First-principles data

r²SCAN + spin-orbit coupling gives RbRa2IO6 in R-3 a valence spin splitting of 0.00 meV, a valence spin splitting coefficient α of 0.00 eV Å, a conduction spin splitting of 0.00 meV and a conduction spin splitting coefficient α of 0.00 eV Å.

r²SCAN + spin-orbit coupling gives In2Ba3O5Cl2 in I4/mmm, no. 139 a valence spin splitting of 0.00 meV, a valence spin splitting coefficient α of 0.00 eV Å, a conduction spin splitting of 0.00 meV and a conduction spin splitting coefficient α of 0.00 eV Å.

r²SCAN + spin-orbit coupling gives LiBF4 in P3121, no. 152 a valence spin splitting of 6 meV and a conduction spin splitting of 0.00 meV.

r²SCAN + spin-orbit coupling predicts that Na2Li2ZrO4 in C2/m has a valence spin splitting of 0.00 meV, a valence spin splitting coefficient α of 0.00 eV Å, a conduction spin splitting of 0.00 meV and a conduction spin splitting coefficient α of 0.00 eV Å.